Simulation summary

Compound  Case  Method  Remark  Result
clean Mo(110)  O atom (in C5MoO5; bonded to C, and to 2 Mo of the surface) of the adsorbed product of the step Mo(CO)6 → Mo(CO)5* + CO*, θ = 0.89 nm⁻²  RPBE ΔSCF on r²SCAN+rVV10 geometries  not checked against measurements; the product may have lower forms  core-level O 1s binding-energy shift (relative to O bonded to C in gaseous hexacarbonylmolybdenum, after adding the adsorbate-free surface's work function) -3.82 eV
gaseous TeCl(NMe2)  name: chloro(dimethylamido)tellurium  PBE0-D3(BJ)//ωB97X-D3(BJ)  not checked against measurements  vertical ionization energy 8.19 eV; adiabatic ionization energy 7.72 eV; vertical electron affinity 0.29 eV; adiabatic electron affinity 1.54 eV; anion vertical detachment energy 2.84 eV